First-principles data

- Mn4Ti3Ge2O18 (C2/m): PBEsol+U, on the structure from r2SCAN+U, of the electrons alone, at long wavelengths refractive index 2.688, birefringence 0.475
- Ti2TaNbO8 (P1): HSE06, on the structure from r2SCAN+U, of the electrons alone, at long wavelengths refractive index 2.270, birefringence 0.131
- BaLaNb$_{2}$O$_{3}$N$_{3}$ (P1, no. 1): HSE06, of the electrons alone, at long wavelengths refractive index 2.607, birefringence 0.168
- TiV$_{2}$O$_{6}$ (Pmn2$_{1}$, no. 31): HSE06, on the structure from r2SCAN+U, of the electrons alone, at long wavelengths refractive index 2.551, birefringence 0.110
- Li$_{5}$Sc$_{4}$WIr$_{4}$CuSn$_{5}$ (I$\bar{4}$, no. 82): r2SCANh, of the electrons alone, at long wavelengths refractive index 4.131, birefringence 0.048
- CsRb$_{2}$Hf$_{3}$Ge$_{3}$TaO$_{16}$ (Cm, no. 8): r2SCANh, of the electrons alone, at long wavelengths refractive index 1.575, birefringence 0.013
- B1 PbS: r2SCAN, of the electrons alone, at long wavelengths refractive index 3.737, birefringence 0.000 [observed: refractive index = 4.17 (long-wavelength limit, n infinity)]
- MgGa$_{6}$Al$_{5}$Nb$_{3}$O$_{24}$ (Cm, no. 8): r2SCANh, of the electrons alone, at long wavelengths refractive index 1.948, birefringence 0.308
- Mg$_{4}$BeSi$_{10}$O$_{25}$ (Cmme, no. 67): r2SCAN, of the electrons alone, at long wavelengths refractive index 1.492, birefringence 0.029
- BaWO$_{3}$F$_{2}$ (Pm, no. 6): r2SCAN, of the electrons alone, at long wavelengths refractive index 1.731, birefringence 0.231
- NbVO$_{5}$ (Cc, no. 9): r2SCAN+U, of the electrons alone, at long wavelengths refractive index 2.180, birefringence 0.185
- NiV$_{2}$O$_{6}$ (P2$_{1}$/c, no. 14): HSE06, on the structure from r2SCAN, of the electrons alone, at long wavelengths refractive index 2.459, birefringence 0.392
- 3R-CuFeO$_{2}$: HSE06, on the structure from r2SCAN+U, of the electrons alone, at long wavelengths refractive index 2.496, birefringence 0.205
- NaGdTiMoO$_{6}$ (P2$_{1}$, no. 4): HSE06, on the structure from r2SCAN+U, of the electrons alone, at long wavelengths refractive index 2.565, birefringence 0.295
- Fe$_{2}$VO$_{5}$ (C2/c, no. 15): HSE06, on the structure from r2SCAN+U, of the electrons alone, at long wavelengths refractive index 2.506, birefringence 0.125
- Cr2Ti2O7 (P-1): HSEsol, of the electrons alone, at long wavelengths refractive index 2.311, birefringence 0.123
- MnTiSiO$_{5}$ (P$\bar{1}$, no. 2): HSE06, on the structure from r2SCAN+U, of the electrons alone, at long wavelengths refractive index 1.993, birefringence 0.131
- Li4Al2Ti5Nb4O25 (P1): HSEsol, of the electrons alone, at long wavelengths refractive index 2.096, birefringence 0.052
- NiNb2O6 (P21/c): HSE06, on the structure from r2SCAN+U, of the electrons alone, at long wavelengths refractive index 2.255, birefringence 0.179
- WO$_{3}$ (P2$_{1}$, no. 4): r2SCAN, of the electrons alone, at long wavelengths refractive index 2.288, birefringence 0.311 [observed: WO3 (P21/c): refractive index = 2.3, size of the birefringence = 0.42 (single crystal, 298 K, maximum birefringence, modified Chaulnes method)]
- Al2O3 (Cm): HSE06, of the electrons alone, at long wavelengths refractive index 1.676, birefringence 0.035 [observed: Al2O3 (corundum, R-3c): refractive index = 1.77 (298 K); Al2O3 (sapphire, R-3c): size of the birefringence = 0.008 (single crystal, at 1053 nm)]
- AgSi$_{2}$As$_{3}$ (Cmc2$_{1}$, no. 36): HSE06+D3, of the electrons alone, at long wavelengths refractive index 3.493, birefringence 0.189
- VW$_{2}$Se$_{2}$S$_{2}$ (P$\bar{1}$, no. 2): HSE06, on the structure from r2SCAN+rVV10, of the electrons alone, at long wavelengths refractive index 3.708, birefringence 0.823
- Ca2TeBr2 (R3m): HSE06+D3, of the electrons alone, at long wavelengths refractive index 1.991, birefringence 0.136